Computed values

According to RPBE//r²SCAN+rVV10, initially bare β-Si3N4(10-10), after replacing 4.5 N per nm² by 3 Br each (1.32 nm² cell) (remark: a rebuilt layer, which a real surface needn't reach) has a change in vacuum level on surface modification, aligned to the potential in the slab interior of -0.06 eV.
At the RPBE//r²SCAN+rVV10 level, rearranged fluorinated hex-La₂O₃(0001) carrying F and 6.7 adsorbed HF per nm² (1.20 nm² surface cell) (remark: a rebuilt layer, which a real surface needn't reach) shows a change in vacuum level on surface modification, aligned to the potential in the slab interior of -0.09 eV.